AlInP2(100) (P-4m2) [zincblende (110)] covered by GaAs(110) (F-43m); r2SCAN+rVV10 (remark: not checked against measurements); valence offset (film less substrate): 0.61 eV; conduction offset (film less substrate): -0.27 eV; vs observed: the interface of GaAs with In0.5Al0.5P: valence band offset 0.62 eV (GaAs's edge is the higher), conduction band offset 0.31 eV (In0.5Al0.5P's edge is the higher)
Imma Zn2SnO4(100) [spinel (110)] on P-4m2 CdZnTe2(100) [zincblende (110)]; r2SCAN+rVV10 with HSE06 band edges; valence offset (film less substrate): -2.17 eV; conduction offset (film less substrate): -0.88 eV
film of LaTe(100) (Fm-3m) on Cu2ZnGeS4(001) (I-42m); r2SCAN+rVV10 (remark: this method failed a lab check: work of separation); work of separation: 1.50 J/m²
P63/mmc WS2(0001) on P-3m1 Ag2BaS2(0001); r2SCAN+rVV10 with HSE06 band edges; valence offset (film less substrate): -0.29 eV; conduction offset (film less substrate): -0.77 eV